First-principles data

| Compound | Symmetry | System | Functional | Remark | Result |
|---|---|---|---|---|---|
| NiPt | - | (110) film, about 8 Å thick ({100} on the underlying cubic axes), with Au for the outermost Pt | DFT-PBE | - | mean nearest-neighbour distance 2.584 angstrom; thickness between the outermost atoms 6.056 angstrom; separation between a replacement atom and the closest atom in the rest of the thin film 2.659 angstrom |
| romarchite (SnO) | - | freestanding sheet, 4 layers | PBE+D3(BJ) | - | mean nearest-neighbour distance 2.243 angstrom; thickness between the outermost atoms 16.68 angstrom; average interlayer spacing 4.777 angstrom |
| FeCo2Si6 | P-3m1, trigonal | (10-10) facet, 9.8 Å film | DFT-PBEsol | doubtful | mean nearest-neighbour distance 2.269 angstrom; film thickness (nucleus to nucleus) 8.646 angstrom; closest atom–atom distance 2.234 angstrom |
| Al2PAs | P3m1 | (11-20) surface, 9.9 Å film | DFT-PBE | - | mean nearest-neighbour distance 2.383 angstrom; film thickness (nucleus to nucleus) 8.514 angstrom; closest atom–atom distance 2.317 angstrom |
| β-Sn3N4 | - | (0001) facet, 8.6 Å film | DFT-PBEsol | - | mean nearest-neighbour distance 2.011 angstrom; film thickness (nucleus to nucleus) 7.636 angstrom; closest atom–atom distance 1.955 angstrom |
| SnGeSe2 | Pmc21 | sheet, 1 layer | rev-vdW-DF2 | - | mean nearest-neighbour distance 2.625 angstrom; thickness between the outermost atoms 2.703 angstrom; cell length a 4.090 angstrom; lattice constant b 4.397 angstrom |
| NbMoCN | P3m1 | (11-20) surface, 7.3 Å film | DFT-PBE | - | mean nearest-neighbour distance 2.084 angstrom; film thickness (nucleus to nucleus) 5.751 angstrom; closest atom–atom distance 2.011 angstrom |
| rock salt NiO | - | (001) facet, 8.4 Å film | DFT-PBE | not the ground state | mean nearest-neighbour distance 2.082 angstrom; film thickness (nucleus to nucleus) 6.347 angstrom; closest atom–atom distance 2.074 angstrom |
| NaYAsBr | R3m, rhombohedral | (11-20) facet, 12.4 Å film | DFT (LDA) | - | mean nearest-neighbour distance 2.763 angstrom; film thickness (nucleus to nucleus) 10.71 angstrom; closest atom–atom distance 2.623 angstrom |
| Cs2HgO2 | I4/mmm, tetragonal | (110) facet, 9.6 Å film | DFT-PBE | - | mean nearest-neighbour distance 2.339 angstrom; film thickness (nucleus to nucleus) 6.382 angstrom; closest atom–atom distance 1.988 angstrom |
| wurtzite InAs | - | (10-10) facet, 11.2 Å film | DFT-PBEsol | - | mean nearest-neighbour distance 2.606 angstrom; film thickness (nucleus to nucleus) 9.305 angstrom; closest atom–atom distance 2.553 angstrom |
| GeSiO4 | C222_1, orthorhombic | (110) facet, 10.0 Å film | DFT-PBEsol | - | mean nearest-neighbour distance 1.673 angstrom; film thickness (nucleus to nucleus) 6.592 angstrom; closest atom–atom distance 1.631 angstrom |
| chalcopyrite AgAlSe2 | I-42d | (110) surface, 6.4 Å film | DFT-PBE | - | mean nearest-neighbour distance 2.424 angstrom; film thickness (nucleus to nucleus) 5.080 angstrom; closest atom–atom distance 2.318 angstrom |
| WMoSi4 | C2/m | (100) surface, 15.7 Å film | DFT-PBE | - | mean nearest-neighbour distance 2.577 angstrom; film thickness (nucleus to nucleus) 14.25 angstrom; closest atom–atom distance 2.527 angstrom |
| B2 ScRu | Pm-3m | (110) surface, 6.8 Å film | DFT-PBE | - | mean nearest-neighbour distance 2.735 angstrom; film thickness (nucleus to nucleus) 4.496 angstrom; closest atom–atom distance 2.708 angstrom |
| TaAs | I4_1md, tetragonal | (110) facet, 6.1 Å film | DFT-r2SCAN | - | mean nearest-neighbour distance 2.577 angstrom; film thickness (nucleus to nucleus) 5.174 angstrom; closest atom–atom distance 2.480 angstrom |